Calculated properties

compound & space group & case & theory & remark & specific surface energy [J m⁻²] \\
\hline
ZnGaAlO4 & Imma & (121) surface & DFT (r2SCAN) & may be polar & 1.73 \\
Nb$_3$Ga (110) & P4$_2$/n & - & DFT (r2SCAN) & - & 1.91 \\
Hf2Fe3Si & P63/mmc & (20-21) surface & DFT (r2SCAN) & - & 2.58 \\
Ca$_2$Zn(PO$_4$)$_2$ (001) & P$\bar{1}$ & - & DFT (r2SCAN) & - & 0.44 \\
MgNi2Ga & Fm-3m & (110) surface, no spin & DFT (r2SCAN) & - & 1.32 \\
Ti$_2$NbMo$_2$ (12$\bar{3}$5) & R$\bar{3}$m & - & DFT (r2SCAN) & - & 2.62 \\
Ca2MgTeO6 & P21/c & (110) surface & r²SCAN+rVV10 & - & 1.69 \\
marcasite-type OsP$_2$ (010) & - & - & r²SCAN+rVV10 & - & 2.31 \\
SrZn$_7$O$_8$ (11$\bar{2}$0) & P3m1 & - & DFT (r2SCAN) & - & 0.64 \\
In$_5$SnSb$_3$Te (010) & C222$_1$ & - & r²SCAN+rVV10 & - & 0.56 \\
Zn$_5$SeS$_4$ (210) & I$\bar{4}$ & - & DFT (r2SCAN) & - & 0.52 \\
BaCu$_2$SnS$_4$ (11$\bar{2}$0) & P3$_1$21 & - & r²SCAN+rVV10 & may be polar & 0.69 \\